## ordered BaZr0.5Ti0.5O3 in Fm-3m, no. 225
vdW-DF results
ΔEf: -3.52 eV per atom

## hafnium titanium vanadium nitride (HfTiVN3) in P-3m1, no. 164, P-3m1 order with 0% unlike pairs
GGA-PBEsol results
ΔEf: -1.67 eV per atom

## Rb4PF in P-6m2, no. 187
GGA-PBEsol results
ΔEf: -0.81 eV per atom

## lithium gold chloride (Li3AuCl4) in I4/mmm, no. 139
GGA-PBEsol results
remark: doubtful: it includes the strain energy of another functional's geometry
ΔEf: -1.35 eV per atom

## nickel silicide (NiSi2) in Fm-3m, no. 225
GGA-PBE results
ΔEf: -0.35 eV per atom
measured: formation enthalpy -94.2 kJ/mol (298 K)

## niobium nitride (NbN) in P-62m, no. 189
SevenNet-0 (machine-learned potential) results
ΔEf: -0.88 eV per atom
measured: NbN (phase not stated): formation enthalpy -236.4 kJ/mol (298.15 K)

## ordered YSc0.5Al0.25In0.25N2 in Pm, no. 6
GGA-PBE results
ΔEf: -1.35 eV per atom

## GaAlPN in Pm, no. 6
MACE-MPA-0 (machine-learned potential) results
ΔEf: -0.59 eV per atom

## Co-Cu compound CoCu in C2/m, no. 12
GGA-PBE results
ΔEf: 0.12 eV per atom

## ordered Sr0.5Ca0.5HfO3 in P4/mmm, no. 123
GGA-PBE results
remark: doubtful
ΔEf: -3.32 eV per atom

## ordered HfS0.5Se1.5 in P3m1, no. 156
r²SCAN results
remark: doubtful: it includes the strain energy of another functional's geometry
ΔEf: -1.61 eV per atom

## ordered Zr0.5Ti0.5Ir2 in F-43m, no. 216
GGA-PBEsol results
ΔEf: -0.53 eV per atom

## ordered HgS0.25Se0.25Te0.5 in P3m1, no. 156
PET-OMat-S (machine-learned potential) results
ΔEf: -0.13 eV per atom

## ordered W0.375Mo0.625N in Pm, no. 6
r2SCAN+SOC results
remark: doubtful: it includes the strain energy of another functional's geometry
ΔEf: -0.40 eV per atom

## Cr2SbTe2 in P63/mmc, no. 194
PET-OMat-S (machine-learned potential) results
remark: doubtful: it includes the strain energy of another functional's geometry
ΔEf: -0.08 eV per atom

## Mn-Pt-Ni compound MnPtNi6 in Fm-3m, no. 225
GGA-PBEsol results
ΔEf: -0.08 eV per atom

## Pb2CGe in R3m, no. 160
PET-MAD-S 1.6 (machine-learned potential) results
ΔEf: 0.97 eV per atom

## ordered Sn0.2Ge0.4Si0.4 in R3m, no. 160
GGA-PBEsol results
ΔEf: 0.10 eV per atom

## Mg-Ag compound Mg3Ag in P63/mmc, no. 194
PET-MAD-S 1.6 (machine-learned potential) results
ΔEf: -0.10 eV per atom

## NiCuIn in P3m1
LDA results
remark: doubtful: it includes the strain energy of another functional's geometry
ΔEf: 0.06 eV per atom

## ZnSiN2 in P-6m2, no. 187
PBE+D3 results
remark: doubtful: it includes the strain energy of another functional's geometry
ΔEf: 0.44 eV per atom

## Ag2V3S6Te in P-62m
vdW-DF-cx results
ΔEf: -0.93 eV per atom

## ordered Hf0.25Zr0.25Ti0.5O2 in I-4m2, no. 119
GGA-PBE results
ΔEf: -3.16 eV per atom

## ordered Ge0.5Si1.5C3 in Cm, no. 8
GGA-PBE results
ΔEf: 0.51 eV per atom